Computed values

According to r²SCAN+rVV10, the Tl (0001)/LaAlO₃ (101̄0) (rhombohedral perovskite type) interface (remark: this method failed a lab check: a work of adhesion's change between two substrates) has an interfacial work of separation of 0.50 J m-2, an interfacial work of adhesion (bounded above by 2γ of the metal) of 0.50 J m-2 and a wetting angle of 86 deg.
According to r²SCAN+rVV10 with HSE06 band edges, the ZnGeN₂ (010)/BiGaO₃ (001) heterojunction has a valence band lineup (film measured from the substrate) of -0.31 eV and a conduction band lineup (film measured from the substrate) of 0.01 eV.
According to r²SCAN, crystalline Ti₃TaN₄ on amorphous HfO₂, interfacial oxygen 4.5 nm⁻² (remark: a learned potential made the glass) has a metal work function after separation from the dielectric of 6.173 eV.
At the r²SCAN+rVV10 level, YGe (010)/BaCu₂S₂ (100) shows a closest atomic contact across the interface of 2.33 angstrom and an interface dipole of -1.30 eV.
At the r²SCAN level, ScRe2 on GaSb(110) shows an interfacial energy σ of 0.50 J m-2.
According to r²SCAN+rVV10 with HSE06 band edges, the Zn₂SnO₄ (100) [spinel (110)]/RbLaS₂ (101̄4) heterojunction has a valence band lineup (film measured from the substrate) of -1.64 eV and a conduction band lineup (film measured from the substrate) of -2.25 eV.
According to r²SCAN+rVV10 with HSE06 band edges, the CsPbCl₃ (110)/Gd₂O₃ (110) heterojunction (remark: 4f levels left out) has a valence band lineup (film measured from the substrate) of 1.58 eV.
According to a dielectric-dependent hybrid + spin-orbit coupling, the PbSnₓTi₁₋ₓO₃ (x = 0.25)/K₀.₅Ag₀.₅Ta₀.₅Sb₀.₅O₃ heterojunction grown on SrTiO₃(001) has a valence band lineup (first layer measured from the second layer) of 1.016 eV, a calculated band gap of the first layer of 2.545 eV and a calculated band gap of the second layer of 4.626 eV.